First-principles data

Calculations on In₃SbSeS (No. 63) with PET-OMAD-S (machine-learned potential) (remark: doubtful: the cell and its end members may not have kept one structure) yield a ΔH_mix relative to In₃SbSe₂ (I4/mmm) and In₃SbS₂ (I4/mmm) of 0.348 meV/atom.

With r²SCAN, we obtain for CsMgAgSe₂ (No. 67) a cell length a of 6.411 Å, a unit-cell parameter b of 14.74 Å, a lattice parameter c of 6.466 Å, a theoretical density of 4.599 g/cm3, a mean nearest-neighbor separation of 2.755 Å and an average distance d_avg from Mg to the 4 nearest atoms of 2.599 Å.

Calculations on Cd₂Zn₂S₃Se (No. 35) (+2.4% [010] uniaxial strain) with r²SCAN yield a d_max from Zn to its first coordination shell of 2.473 Å and a mean strain normal to the load axis of -0.786 %.

With mBEEF, we obtain for Ta₂Sn (No. 139) an enthalpy of formation of 0.0 eV/atom.